| formula | symmetry | system | theory | remark | result |
|---|---|---|---|---|---|
| strontium cobalt tungsten oxide Sr2CoWO6 | No. 14 | v_Co (q = 0) defect, 40 atoms per supercell | DFT-HSE06 | - | density of states within about 0.4 eV of the Fermi level 0.053 states/eV per atom; spin polarisation near the Fermi level -100 % |
| Cd8PbSnSe2Te8 | No. 65 | - | r2SCAN-L | - | density of states within about 0.4 eV of the Fermi level 0.267 states/eV per atom |
| barium calcium gallium silicide BaCaGa2Si2 | No. 194 | v_Ca (q = 0) defect, 36 atoms per supercell | rev-vdW-DF2 | - | density of states within about 0.4 eV of the Fermi level 0.354 states/eV per atom |
| hafnium germanide Hf10Ge7 | No. 162 | v_Ge (q = 0) defect (12-fold site), 34 atoms per supercell | DFT-PBEsol | - | density of states within about 0.4 eV of the Fermi level 0.641 states/eV per atom |
| Be-Nb compound Be3Nb | No. 166 | W_Nb defect (16-fold site), substitution level 1/12 | DFT-HSE06 | doubtful: the average over energy may be far from the value at the Fermi level itself, and can even change the other way | density of states within about 0.4 eV of the Fermi level 0.214 states/eV per atom |
| Ti4Ta3NbC8 | C2/m | - | SCAN+rVV10 | - | density of states within about 0.4 eV of the Fermi level 0.289 states/eV per atom |
| nickel cobalt germanide NiCo2Ge2 | No. 51 | - | HSEsol | - | density of states within about 0.4 eV of the Fermi level 0.350 states/eV per atom |
| BaAu4Bi | F-43m | Sr substituting for Ba, 25% Sr | HISS | - | density of states within about 0.4 eV of the Fermi level 0.245 states/eV per atom |
| Fe3O4 | Cmcm | Mo substituting for Fe (site 1 of 2), 1 in 18 | DFT-r2SCAN | not the ground state; doubtful: the average over energy may be far from the value at the Fermi level itself, and can even change the other way | density of states within about 0.4 eV of the Fermi level 0.348 states/eV per atom; spin polarisation near the Fermi level -86.09 % |
| Ta2CN | No. 164 | v_C (q = 0) defect, 32 atoms per supercell | SCAN | - | density of states within about 0.4 eV of the Fermi level 0.398 states/eV per atom |
| titanium vanadium carbide TiV2C2 | No. 71 | N_C defect, 12.5% N substitution | DFT-PBEsol | - | density of states within about 0.4 eV of the Fermi level 0.425 states/eV per atom |
| calcium palladium copper arsenide Ca2Pd4CuAs3 | No. 115 | Ca_Pd (q = 0) defect (site 2 of 3), 30 atoms per supercell | DFT-PBEsol | - | density of states within about 0.4 eV of the Fermi level 0.406 states/eV per atom |
| Ti-Nb-Ru-Al compound TiNb2Ru6Al3 | No. 12 | Ga_Al defect (site 2 of 2), substitution level 1/6 | DFT-PBEsol | - | density of states within about 0.4 eV of the Fermi level 0.479 states/eV per atom |
| strontium bismuth arsenide SrBiAs | No. 15 | Eu_Sr defect, substitution level 1/10 | DFT-PBEsol | - | density of states within about 0.4 eV of the Fermi level 0.525 states/eV per atom; spin polarisation near the Fermi level 34.58 %; net spin moment of the cell 6.715 μB; largest spin moment on one atom 6.759 μB |
| Ru-Pt compound Ru4Pt3 | No. 139 | Pt_Ru (q = 0) defect (site 2 of 2), 35 atoms per supercell | DFT-PBEsol | - | density of states within about 0.4 eV of the Fermi level 0.907 states/eV per atom |
| calcium copper platinum germanide CaCuPtGe2 | No. 119 | Sr_Ca defect, substitution level 1/5 | optB88-vdW | - | density of states within about 0.4 eV of the Fermi level 0.443 states/eV per atom |
| Y8Si5As | I-4 | - | DFT (LDA) | - | density of states within about 0.4 eV of the Fermi level 0.606 states/eV per atom |
| Ti2Te3 | R-3 | neutral Ti vacancy (6-fold site), 30-atom cell | DFT-HSE06 | - | density of states within about 0.4 eV of the Fermi level 0.407 states/eV per atom |
| FeCoPt2 | I4/mmm | neutral Co-on-Fe antisite, 32-atom cell | SOGGA11 | - | density of states within about 0.4 eV of the Fermi level 1.029 states/eV per atom; spin polarisation near the Fermi level -51.39 %; net spin moment of the cell 43.54 μB; largest spin moment on one atom 3.007 μB |
| Ag-Cu-Al compound AgCu3Al12 | No. 69 | Li_Cu defect (next to 4 Ag and 8 Al), substitution level 1/6 | DFT-r2SCAN | - | density of states within about 0.4 eV of the Fermi level 0.278 states/eV per atom |
| WPd12Sn3 | P4/mmm | - | DFT-HSE06 | - | density of states within about 0.4 eV of the Fermi level 0.383 states/eV per atom |
| Al2La6NO | No. 225 | Si_Al defect, substitution level 1/8 | BEEF-vdW | - | density of states within about 0.4 eV of the Fermi level 0.642 states/eV per atom |
| Al4Ga2N5P | No. 156 | P_Al (q = 0) defect (site 4 of 4), 36 atoms per supercell | vdW-DF2 | - | density of states within about 0.4 eV of the Fermi level 0.057 states/eV per atom |
| Ca-Cu-In compound Ca5Cu2In | No. 69 | - | DFT-r2SCAN | - | density of states within about 0.4 eV of the Fermi level 0.618 states/eV per atom |